DFT results

formula & symmetry & case & functional & result & measured \\
\hline
cation-ordered wurtzite Zn3WN4 & - & - & r2SCAN+rVV10 & theoretical density 7.50 g/cm³; energy above the convex hull of competing phases -172 meV/atom; cohesive energy 4.53 eV per atom & - \\
hexagonal TiVGaN & P63mc & - & r2SCAN & theoretical density 6.16 g/cm³; energy above the convex hull of competing phases 29 meV/atom; cohesive energy 5.34 eV per atom; DOS(EF) 0.33 per eV per atom & - \\
ilmenite-type MgGeO3 & R-3 & no spin & r2SCAN & theoretical density 4.96 g/cm³; cohesive energy 5.15 eV per atom & MgGeO3 (ilmenite, R-3): density = 4.97 g/cm³ \\
AgCuNiSnO4 & P2/m & - & r2SCAN & theoretical density 6.78 g/cm³; energy above the convex hull of competing phases 62 meV/atom; cohesive energy 4.38 eV per atom & - \\
hexagonal Bi2Ge3O9 & P63/m & - & r2SCAN+rVV10 & theoretical density 6.31 g/cm³; energy above the convex hull of competing phases 36 meV/atom; cohesive energy 4.76 eV per atom & - \\
triclinic Ca4ZrN4 & P-1 & - & r2SCAN & theoretical density 3.35 g/cm³; energy above the convex hull of competing phases -7 meV/atom; cohesive energy 5.01 eV per atom & - \\
orthorhombic ZnSiN2 & Pna21 & - & r2SCAN+rVV10 & theoretical density 4.93 g/cm³; energy above the convex hull of competing phases -213 meV/atom; cohesive energy 5.04 eV per atom & - \\
orthorhombic BaPdBi & Pnma & - & r2SCAN & theoretical density 8.68 g/cm³; energy above the convex hull of competing phases 49 meV/atom; cohesive energy 3.61 eV per atom; DOS(EF) 0.80 per eV per atom & - \\